Computed values

crystal; case; functional; remark; transition-state level, with the zero of energy at the separated reactants [eV]; reaction barrier from the adsorbed state [eV]; transition-state destabilization by the inhibitor (positive if raised), inhibited minus uninhibited surface at their respective best sites [eV]; adsorbed-product state energy with respect to the isolated reactants [eV]; ΔE_r for non-interacting reactants going to non-interacting products [eV]
amorphous SiO2 surface bearing 4.1 OH groups per nm²; "reaction Mo(CO)6 → Mo(CO)5* + CO at a full inhibitor layer of 1,2,4-triazole (bound by triazole + OH* → C2H2N3* + H2O; 3.4 per nm²), 1.45 nm² surface unit cell"; optB88-vdW//r2SCAN+rVV10; "not checked against measurements; one patch of a glass that a learned potential made; the slab has a lower form"; 0.96; 1.70; 0.82; 0.76; 0.97